Simulation summary

AlPS3Se in P1
functional: r2SCAN shifted to the HSE06 gap
direct optical absorption onset E_onset at 1 μm⁻¹: 3.66 eV
theoretical excess of the optical onset over the energy gap: 0.63 eV
direct optical absorption onset E_onset at 10 μm⁻¹: 4.57 eV
absorption coefficient at 589 nm from direct transitions: 0.00 per μm
ideal solar cell efficiency η (thickness L = 0.5 μm, direct absorption): 0.9 %